| Crystal | Symmetry | Theory | CIELAB lightness L* | CIELAB red-green coordinate a* | Yellowness (b*) | C* |
|---|---|---|---|---|---|---|
| orthorhombic Al2 Au1 La1 | Cmcm | DFT (r2SCAN) | 82 | -3 | 1 | 3 |
| hexagonal Au1 Bi2 Sn3 Sr3 | P-62m | r²SCAN+rVV10 | 76 | -1 | -8 | 8 |
| orthorhombic Pd2 Si1 Tm1 | Pnma | DFT (r2SCAN) | 77 | 0.00 | 5 | 5 |
| rhombohedral Ir9 Sr1 Y2 | R-3m | DFT (r2SCAN) | 84 | 0.00 | 4 | 4 |